Computed values

Compound; Symmetry; System; Functional; Remark; Result; expt.
AlAsGa2Sb2; P3m1; -; PET-OMAD-S (machine-learned potential); -; incompressibility 53 GPa; -
Nb3SbO10; Cm; -; SevenNet-0 (machine-learned potential); -; volume 14.8 Å³ per atom; -
MoNbS4; Cm; freestanding sheet, 3 layers; revPBE; -; density of states N(E) averaged over approximately EF ± 0.2 eV 0.518 states/eV per atom; -
(11-20)-oriented Al2CS surface; R3m; 8.7 Å film; PBE; -; CBM depth below vacuum 3.97 eV; -
(111)-oriented La3Mg surface; Pm-3m; 11.6 Å film; PBE; -; density of states N(E) averaged over approximately EF ± 0.2 eV 1.461 states/eV per atom; -
Al3N2P; Cmc2_1; -; BLYP; doubtful: it includes the strain energy of another functional's geometry; enthalpy of formation -1.18 eV per atom; -
4H-S2Sn; -; freestanding sheet, 1 layer; rSCAN; -; E_vac − E_VBM 7.15 eV; S2Sn (P-3m1): ionisation energy = 6.44 eV (single crystal, 300 K, slight surface contamination, possible band bending, XPS)
Fe2GdGe2; I4/mmm; -; MACE-MPA-0 (machine-learned potential); "doubtful: it relaxed to a cell whose proportions differ from the given one's by over 8%; without LO-TO splitting"; highest-frequency Γ mode without LO–TO splitting 211 1/cm; -
(110)-oriented Si2Ta surface; I4/mmm; 9.3 Å film; PBE; -; workfunction 4.08 eV; Si2Ta (P6222): work function = 4.71 eV (298 K)
Pb3S2Se; P-3m1; neutral Pb-on-Se antisite (Pb_Se), 36-atom cell, from the pure elements; r2SCAN; doubtful; E_form 3.34 eV; -
ordered Mg0.5Zn0.5WO4; P2; substitutional F on the O site (F_O) (site 2 of 4), 1 in 16; PBE; -; "unit-cell parameter a 4.742 Å; lattice constant b 5.793 Å; lattice constant c 5.041 Å; mean dopant-site bond length (CN = 3) 2.191 Å; relative variation of the volume per atom 1.451 %"; -
ordered Cs0.75K0.25; Fm-3m; -; PET-OMAD-S (machine-learned potential); -; volume 97.3 Å³ per atom; -